DFT results

Formula & Case & Theory & Remark & Result \\
\hline
Si(100)-(2×1), with one NH2 and one H on each dimer, and every NH2 on the same side of the row & C atom (in C9H24HfN3; bonded to 2 H, N and C; one of 3 alike) of the adsorbed product of the step N-H* + Hf(NEtMe)4 → N-Hf(NEtMe)3* + HNEtMe, coverage 0.85 per nm² & r2SCAN ΔSCF on r2SCAN+rVV10 geometries & not checked against measurements; the product may have lower forms & ΔBE(C 1s) vs. gas-phase TEMAHf (reference C bonded to 2 H, N and C) -1.32 eV; initial-state part of the C 1s shift (relative to C bonded to 2 H, N and C in gaseous Hf(NEtMe)4) -0.11 eV; final-state (screening) part of the C 1s shift (relative to C bonded to 2 H, N and C in gaseous Hf(NEtMe)4) -1.21 eV \\
Ru(0001)-(2×2) with 0.25 ML of O in hcp sites & C atom (bonded to 3 H and Pt, and to Ru of the surface) of intact adsorbed Pt(MeCp)Me3, 0.99 nm⁻² coverage & RPBE ΔSCF on r2SCAN+rVV10 geometries & not checked against measurements; partly dissociated, with a bond stretched by over 18% & C 1s CLS vs. C bonded to 3 H and Pt in gaseous (CH3C5H4)Pt(CH3)3, aligned to the vacuum level by adding the adsorbate-free slab's work function -0.46 eV \\
bare Mo(110) & C atom (bonded to 3 H and Pt, and to 2 Mo of the surface) of intact adsorbed Pt(MeCp)Me3, coverage 0.89 per nm² & RPBE ΔSCF on r2SCAN+rVV10 geometries & not checked against measurements; partly dissociated, with a bond stretched by over 18% & C 1s CLS vs. C bonded to 3 H and Pt in gaseous (CH3C5H4)Pt(CH3)3, aligned to the vacuum level by adding the adsorbate-free slab's work function -0.80 eV \\
amorphous SiO2 with 4.1 OH per nm² & C atom (in C4H11O2Si; bonded to 2 H and 2 C) of the adsorbed product of the step O-Si(nPr)(OMe)2* + H2O → O-Si(nPr)(OH)(OMe)* + MeOH (earlier: Si(nPr)(OMe)3 binds at O-H and loses OMe as MeOH), coverage 0.69 per nm² & r2SCAN ΔSCF on r2SCAN+rVV10 geometries & not checked against measurements; one small patch, and a learned potential made the glass; the surface is metastable, as it has a lower form; the product may have lower forms & core-level C 1s binding-energy shift (relative to C bonded to 2 H and 2 C in gaseous Si(nPr)(OMe)3) -0.53 eV; initial-state part of the C 1s shift (relative to C bonded to 2 H and 2 C in gaseous Si(nPr)(OMe)3) 0.21 eV; final-state (screening) part of the C 1s shift (relative to C bonded to 2 H and 2 C in gaseous Si(nPr)(OMe)3) -0.74 eV \\
bare TiN (100) substrate & C atom (in CO; bonded to O, and to Ti of the surface) of the adsorbed product of the step Ru(dmbd)(CO)3 → Ru(dmbd)(CO)2* + CO* (dmbd = 2,3-dimethylbutadiene), 0.86 nm⁻² coverage & r2SCAN ΔSCF on r2SCAN+rVV10 geometries & not checked against measurements; the product may have lower forms & C 1s CLS with the bare-surface work function added, vs. gaseous Ru(dmbd)(CO)$_3$ (C site bonded to O and Ru) -4.45 eV; initial-state part of the C 1s shift (relative to C bonded to O and Ru in gaseous Ru(dmbd)(CO)3, after adding the adsorbate-free surface's work function) -0.98 eV; final-state (screening) part of the C 1s shift (relative to C bonded to O and Ru in gaseous Ru(dmbd)(CO)3, after adding the adsorbate-free surface's work function) -3.47 eV \\
clean (0001) surface of hexagonal La$_2$O$_3$ & C atom (in C2H3O2; bonded to 2 O and C, and to La of the surface) of reacted acetic acid (split into C2H3O2 (on La) and H (on O)), 0.83 nm⁻² coverage & PBEsol ΔSCF on r2SCAN+rVV10 geometries & not checked against measurements; other products may be lower; a little less sure, as it converged slowly & C 1s binding energy shift relative to C bonded to 2 O and C in gas-phase AcOH -2.05 eV \\
SiO$_2$/4H-SiC structure with polar interfaces & C atom (bonded to 4 Si at 1.86 to 1.90 Å; 3.1 Å from the defect's centre; 6.4 Å into the 4H-SiC from the interface at the Si face (0001) of 4H-SiC) at Si on C's site (charge 0; 6.4 Å into the 4H-SiC from the interface at the Si face (0001) of 4H-SiC) in a stack & HSE06 ΔSCF & atoms' shifts narrowly missed their lab check; one small model of the interface & C 1s core-level shift relative to the same atom in the defect-free structure -0.05 eV \\
Ir(111), with a quarter layer of O in fcc hollows (2×2) & C atom (bonded to 2 O and C, and to O of the surface) of intact adsorbed CF3COOH, coverage 0.98 per nm² & PBEsol ΔSCF on r2SCAN+rVV10 geometries & not checked against measurements; at best metastable, as a reacted form is lower; a bond of the surface opens & E$_B$(C 1s) + Φ(adsorbate-free surface) − E$_B$(C 1s, C bonded to 2 O and C in CF$_3$COOH gas) -2.75 eV \\
bare amorphous InGaZnO$_4$ substrate & C atom (in C6H15O3Si; bonded to 2 H, O and C; one of 3 alike) of reacted Si(OEt)4 (split into C6H15O3Si (on O and Zn) and C2H5O (on Zn)), 0.86 nm⁻² coverage & HSE06 ΔSCF on r2SCAN+rVV10 geometries & not checked against measurements; one small patch, and a learned potential made the glass; other products may be lower & core-level C 1s binding-energy shift (relative to C bonded to 2 H, O and C in gaseous Si(OEt)4) 0.58 eV \\
bare W(110) & C atom (in C8H8O2Ru; bonded to O and Ru, and to 3 W of the surface; one of 2 alike) of reacted tricarbonyl(1,3-cyclohexadiene)ruthenium (split into C8H8O2Ru (on W) and CO (on W)), coverage 0.88 per nm² & r2SCAN ΔSCF on r2SCAN+rVV10 geometries & not checked against measurements; other products may be lower & core-level C 1s binding-energy shift (relative to C bonded to O and Ru in gaseous Ru(chd)(CO)3, after adding the adsorbate-free surface's work function) -3.58 eV; initial-state part of the C 1s shift (relative to C bonded to O and Ru in gaseous Ru(chd)(CO)3, after adding the adsorbate-free surface's work function) -0.17 eV; final-state (screening) part of the C 1s shift (relative to C bonded to O and Ru in gaseous Ru(chd)(CO)3, after adding the adsorbate-free surface's work function) -3.41 eV \\
a-HfO$_2$ functionalized with OH at 6.7 groups/nm² & C atom (bonded to 3 H and C) of intact adsorbed EtOH, 0.84 nm⁻² coverage & HSE06 ΔSCF on r2SCAN+rVV10 geometries & not checked against measurements; one small patch, and a learned potential made the glass & core-level C 1s binding-energy shift (relative to C bonded to 3 H and C in gaseous EtOH) -1.01 eV \\
bare (001) surface of C54-TiSi$_2$ & C atom (in CH3; bonded to 3 H, and to Si of the surface) of reacted InMe3 (split into C2H6In (on Si and Ti) and CH3 (on Si)), 0.64 nm⁻² coverage & PBEsol ΔSCF on r2SCAN+rVV10 geometries & not checked against measurements; the thin slab distorts; the surface is metastable, as it has a lower form; other products may be lower & ΔBE(C 1s) vs. C bonded to 3 H and In in InMe3(g) (adsorbate-free surface work function added) -1.45 eV \\
pristine α-Al$_2$O$_3$(0001) & C atom (bonded to 3 H and Ga; C-Ga 1.99 Å) of intact adsorbed GaMe3, 0.73 nm⁻² coverage & HSE06 ΔSCF on r2SCAN+rVV10 geometries & not checked against measurements; at best metastable, as a reacted form is lower & C 1s CLS (ref.: C bonded to 3 H and Ga in GaMe3 gas) 0.04 eV \\
monoclinic ZrO$_2$ & complex formed by substitutional C on the O site and H at an interstitial site, charge +1, on the O site with 3 Zr at 2.05 to 2.16 Å, atom: C with 1 H at 1.09 Å, 1 O at 1.50 Å and 3 Zr at 2.20 to 2.83 Å, part of the defect & HSE06 ΔSCF on r2SCAN geometries & such values missed their lab check & C 1s core-level binding energy shift relative to interstitial C in charge state +4 -8.94 eV \\
diamond (C) & substitutional Ru dopant, charge 0, atom: C with 3 C at 1.51 Å and 1 Ru at 1.81 Å, 1.8 Å from the defect & r2SCAN ΔSCF & such values missed their lab check & C 1s XPS chemical shift relative to the defect-free host -1.25 eV; initial-state C 1s binding-energy shift with respect to the pristine crystal -0.96 eV; final-state contribution to the C 1s core-level shift relative to the perfect crystal -0.29 eV \\
4H-SiC & complex formed by substitutional F on the C site and F at an interstitial site, 4H polytype, charge 0, on the C site with 4 Si at 1.89 Å, atom: C with 4 Si at 1.86 to 1.90 Å, 3.3 Å from the defect & PBEsol ΔSCF on r2SCAN geometries & such values missed their lab check & carbon 1s core-electron binding energy minus its value at the same site in the defect-free lattice 0.33 eV; ΔE$_B$(C 1s) relative to the perfect-crystal C site average 0.31 eV \\
pristine CoSi$_2$(111) terminated by a complete Si–Co–Si triple layer & C atom (bonded to O and 2 C, and to Si of the surface) of intact adsorbed acetone, 0.91 nm⁻² coverage & PBEsol ΔSCF on r2SCAN+rVV10 geometries & not checked against measurements; a bond of the surface opens & core-level C 1s binding-energy shift (relative to C bonded to O and 2 C in gaseous acetone, after adding the adsorbate-free surface's work function) -3.24 eV \\
bare RuAl(110) & C atom (bonded to 3 F and C) of intact adsorbed CF3COOH, coverage 1.00 per nm² & PBEsol ΔSCF on r2SCAN+rVV10 geometries & not checked against measurements & E$_B$(C 1s) + Φ(adsorbate-free surface) − E$_B$(C 1s, C bonded to 3 F and C in CF$_3$COOH gas) -2.58 eV \\